Simulation summary

The (201) surface of FeSi-type ZrSb was studied in r²SCAN+rVV10, where its electron work function equals 4.04 eV.
Within DFT (r2SCAN), the (001) surface of Hf2Zn3 (Cmcm) is found to have an electron work function of 4.35 eV.
The (110) surface of La3Mg4Si4 (Immm) was studied in DFT (r2SCAN), where its electron work function equals 2.61 eV.
The (100) surface of Zr2Se (Pnnm) was studied in DFT (r2SCAN), where its electron work function equals 3.83 eV.
The (01-15) surface of Sc3S2 (R-3m) was studied in DFT (r2SCAN), where its electron work function equals 3.11 eV.
Within DFT (r2SCAN), the (112) surface of ScPdSi (Pnma) is found to have an electron work function of 4.04 eV.
Within DFT (r2SCAN), the (110) surface of Ta3Mo (Immm) is found to have an electron work function of 4.24 eV.
The (110) surface of MgPd3Sn (C2/c) was studied in DFT (r2SCAN), where its electron work function equals 4.39 eV.
The (30-31) surface of ZrFe3Si2 (P6/mmm) was studied in DFT (r2SCAN), where its electron work function equals 4.12 eV.
Within DFT (r2SCAN), the (110) surface of B2 HfOs is found to have an electron work function of 4.55 eV.
Within DFT (r2SCAN), the (103) surface of Hf5Ru3 (P4/mmm) is found to have an electron work function of 4.17 eV.
The (310) surface of Mn8Co (I4/mmm) was studied in DFT (r2SCAN), where its electron work function equals 3.77 eV.
The (210) surface of Ni2B (dinickel boride) (Pnma) (spin polarization neglected) was studied in DFT (r2SCAN), where its electron work function equals 5.18 eV.
The (100) surface of SmIrSb (Pnma) was studied in r²SCAN+rVV10, where its electron work function equals 2.53 eV.
The (0001) surface of Dy2Hg3 (R-3m) was studied in DFT (r2SCAN), where its electron work function equals 4.36 eV.
Within DFT (r2SCAN), the (213) surface of CrAl3 (I4/mmm) is found to have an electron work function of 4.26 eV.